Calculated properties

compound & space group & theory & result \\
\hline
CsSrCu4Si2 & P63/mmc & r2SCAN+rVV10 & volume per atom 22 Å3/atom \\
AgIn5S8 & F-43m & HSE06 hybrid DFT & computed direct gap Eg^dir 1.06 eV \\